Calculated properties

orthorhombic AlGa2N3 (No. 44), p-type carriers
functional: r2SCAN + spin-orbit coupling
Seebeck coefficient at 900 K and a carrier concentration of 1e+18 cm⁻³: 798 uV/K
Seebeck coefficient at 900 K and a carrier concentration of 1e+19 cm⁻³: 600 uV/K
Seebeck coefficient at 900 K and a carrier concentration of 1e+20 cm⁻³: 402 uV/K
Seebeck coefficient at 900 K and a carrier concentration of 1e+21 cm⁻³: 213 uV/K

rhombohedral Mg3TeO6 (No. 148)
functional: DFT (r2SCAN)
peak center of the strongest Raman line: 770 1/cm
% of total integrated Raman intensity in the dominant peak: 42
Raman efficiency of the strongest peak: 140 ×10⁻⁹ per cm per sr
total Raman efficiency S_tot: 350 ×10⁻⁹ per cm per sr
⟨ε_∞⟩: 3.12

PbCu(SO4)(OH)2 (P21/m)
functional: r2SCAN+rVV10
root mean square displacement (RMSD) of H along the crystallographic a axis at 298 K: 0.148 Å
root-mean-square displacement of hydrogen atoms along b at 298 K: 0.161 Å
rms thermal displacement of H atoms parallel to c at 298 K: 0.149 Å
root mean square displacement (RMSD) of S along the crystallographic a axis at 298 K: 0.096 Å
root-mean-square displacement of sulfur atoms along b at 298 K: 0.102 Å
rms thermal displacement of S atoms parallel to c at 298 K: 0.100 Å

Y2Se3 (Fddd), at 300 K
functional: r2SCAN+rVV10
frequency below which phonons contribute 50% of κ_L in 100 nm grains: 50 1/cm
frequency below which phonons contribute 90% of κ_L in 100 nm grains: 124 1/cm

cubic Cr4InMnSe8 (No. 216)
functional: DFT (r2SCAN)
root-mean-square displacement of Mn along one axis at 0 K: 0.048 Å
root-mean-square displacement of In along one axis at 0 K: 0.040 Å
root-mean-square displacement of Cr along one axis at 0 K: 0.044 Å
root-mean-square displacement of Se along one axis at 0 K: 0.042 Å

tetragonal GaZn2CuTe4 (No. 121), at 600 K
functional: r2SCAN+rVV10
frequency below which phonons contribute 50% of κ_L in 100 nm grains: 45 1/cm
frequency below which phonons contribute 90% of κ_L in 100 nm grains: 92 1/cm

triclinic Ga2ZnTeSe3 (No. 1)
functional: r2SCAN + spin-orbit coupling
intrinsic Seebeck coefficient along the direction of highest electrical conductivity at 900 K: -258 uV/K
Seebeck coefficient α without doping (second most conductive axis, T = 900 K): -687 uV/K
undoped Seebeck coefficient along the third-best conducting direction at 900 K: -776 uV/K

monoclinic Y2C3N6 (No. 12)
functional: DFT (r2SCAN)
fixed-lattice dE_VBM/dT at room temperature: 0.48 meV/K
zero-point renormalization of the valence band maximum at fixed lattice parameters: 246 meV
VB edge energy shift ΔE_v at room temperature excluding lattice expansion: 332 meV

trigonal Cu2Mg2Ca3Sb4 (No. 164)
functional: r2SCAN and r2SCAN+rVV10
high-frequency dielectric constant: 11.6
ionic permittivity: 6.46
refractive index n: 3.40
n_max − n_min: 0.186
reflectance in the transparent region below the gap: 0.297
electronic polarizability: 51.3 Å³ per formula unit

CoNb2S6 (P-1), at 600 K
functional: r2SCAN+rVV10
lattice thermal conductivity κ_L: 4.3 W/m·K
isotopically pure κ_ph: 4.4 W/m·K
phonon thermal conductivity for a grain size of 100 nm: 3.6 W/m·K
lattice contribution to the thermal diffusivity: 2.1 mm²/s
ρc_v: 2.10 MJ/(m³ K)
heat-capacity-weighted anharmonic linewidth (% of frequency): 2.1

rhombohedral Bi3Mg3La (No. 148), p-type carriers
functional: r2SCAN + spin-orbit coupling
remark: The undoped crystal's own electrons and holes change the coefficient by 10 μV/K or more up to 10¹⁸ per cm³ at 600 K and up to 10¹⁹ at 900 K, and the second set's often at heavier doping and lower temperature too. Those values hang on the gap, and on giving electrons and holes the same relaxation time. r2SCAN usually makes a gap too narrow. HSE06 gives these bands a gap of 0.48 eV
Seebeck coefficient at 600 K and a carrier concentration of 1e+18 cm⁻³: 342 uV/K
Seebeck coefficient at 600 K and a carrier concentration of 1e+19 cm⁻³: 323 uV/K
Seebeck coefficient at 600 K and a carrier concentration of 1e+20 cm⁻³: 145 uV/K
Seebeck coefficient at 600 K and a carrier concentration of 1e+21 cm⁻³: 43 uV/K

MgGa2SnO6 (R3), electrons
functional: r2SCAN + spin-orbit coupling
Seebeck coefficient at room temperature and a carrier concentration of 1e+18 cm⁻³: -327 uV/K
Seebeck coefficient at room temperature and a carrier concentration of 1e+19 cm⁻³: -147 uV/K
Seebeck coefficient at room temperature and a carrier concentration of 1e+20 cm⁻³: -40 uV/K